First-principles data

1. low-density a-InGaZnO4 (ρ = 5.53 g/cm³), O atom (bonded to 1 Ga and 2 Zn; 3.45 Å from the defect) at an O vacancy holding one H (charge +1; as H on metal; the missing O was bonded to 1 Ga and 2 Zn; nearest metals Ga at 1.7 Å, Zn at 2.0 Å, Ga at 3.0 Å, Zn at 3.1 Å and Ga at 3.7 Å): r2SCAN (remark: not checked against measurements; a learned potential made the glass; without the cell's charged background, about 0.2 eV higher per unit of positive charge; with the core hole its sign may differ) initial-state contribution to the O 1s binding energy shift from the average over O atoms in the defect-free film 0.07 eV, O 1s BE shift (initial state only, same atom, defective minus pristine) 0.08 eV